- CsLuSn2O6 in Cmcm: r2SCAN formation energy -2.29 eV/atom
- KVWO6 in Cc: r2SCAN formation energy -2.43 eV/atom
- LiNbWO4 in Pmm2: r²SCAN+U formation energy -2.35 eV/atom
- MgAs2O4 in P4_2/mbc: r2SCAN formation energy -1.82 eV/atom